First-principles data

1. La₂Si₂O₇ (amorphous), one H2O molecule, most stable location in one simulation box, center-to-nearest-atom distance in undisturbed glass: 1.77 Å, shortest contact: H···O 1.46 Å: r²SCAN+rVV10 (remark: not checked against measurements; a learned potential made the glass; bonds of the glass change; for the intact gas, which may also react with the glass; the energy may include a settling of the glass; a lower site may be missing) E(host + dissolved gas) − E(host) − E(free gas) -0.91 eV, ZPE correction to E_sol 0.09 eV
2. tantalum boride (TaB₂) (P6/mmm), Sn_Ta defect: optB86b-vdW on r²SCAN geometries (remark: not checked against measurements) solution energy of Sn relative to bulk Sn and bulk Ta 6.60 eV
3. silicon-rich hydrogenated amorphous silicon nitride (SiN:H) with 13% H (modelled as Si52N56H16), one NH3 molecule, at one cell's lowest site, centred 2.31 Å from the nearest atom of the undisturbed glass, closest contact N to Si 1.99 Å: PBE0-D3(BJ) on r²SCAN+rVV10 geometries (remark: not checked against measurements; the glass is a bond-switching model; for the intact gas, which may also react with the glass) E(host + dissolved gas) − E(host) − E(free gas) -1.00 eV
4. VN (P-6m2), Sn on V's site: PBEsol on r²SCAN geometries (remark: not checked against measurements) solution energy of Sn relative to bulk Sn and bulk V 6.76 eV